Simulation summary

Formula  Space group  System  Method  Directionally averaged tensile surface stress [N/m]
SrZnBi2  I4/mmm  (103) surface, ending in half a plane of Bi over Sr  r2SCAN+rVV10  0.4
(010) CaCl2-type platinic oxide surface  -  outermost layer O, subsurface Pt  DFT-r2SCAN  1.7
YMg2Pt  Cmcm  (100) surface, ending in YMg2Pt over YMg2Pt  DFT-r2SCAN  0.8
Au3Sn2Sb2  C2/m  (001) surface, ending in Sb over Au  r2SCAN+rVV10  1.7